Computed values

Crystal; Case; Theory; Mean Al–O distance (defect Al to 4 O neighbours) [Å]
A-lanthanum(III) oxide; Al_La–V_La pair, defect charge -3, near-Cs geometry, strictly C1; RPBE at r²SCAN's lattice; 1.813